Computed values

Within PBEsol, CaMgTl2 in Fm-3m is found to have a volume of 25 Å³/atom.